Computed values

Ge-doped m-ZrO2 (P21/c), 6.25 cat% Ge, clamped to the polar phase's (111) plane at -2% biaxial strain, in its own lowest orientation, one quasi-random Zr30Ge2O64 cell by r2SCAN+rVV10 (remark: the monoclinic phase is strongly distorted) -> effective coordination number of germanium 5.3, d_mean(Ge), bond length 1.895 Å, effective coordination number of zirconium 6.2, d_mean(Zr), bond length 2.120 Å, effective coordination number of oxygen 3.1, d_mean(O), bond length 2.102 Å
monoclinic (P21/c) Hf0.5Zr0.5O2 with Ge on 6.25% of the cation sites, clamped to the polar phase's (111) plane at +1% biaxial strain, in its own lowest orientation, one quasi-random Hf15Zr15Ge2O64 cell by r2SCAN+rVV10 (remark: the monoclinic phase is strongly distorted) -> effective coordination number of germanium 5.1, d_mean(Ge), bond length 1.900 Å, effective coordination number of hafnium 6.1, d_mean(Hf), bond length 2.115 Å, effective coordination number of zirconium 6.0, d_mean(Zr), bond length 2.118 Å